Computed values

## amorphous HfO2 with 6.7 OH per nm², reaction O-H* + HfCpCl3 → O-Hf(C5H5)Cl2* + HCl (HfCpCl3 = trichloro(cyclopentadienyl)hafnium) at a full inhibitor layer of aniline (bound by aniline + OH* → C6H6N* + H2O; 4.2 per nm²), less one molecule per cell,, 1.19 nm² cell
r2SCAN+rVV10 results
remark: not checked against measurements; one patch of a glass that a learned potential made; other bonds change too
ΔE$_{rxn}$ (separated reactants → separated products): 0.44 eV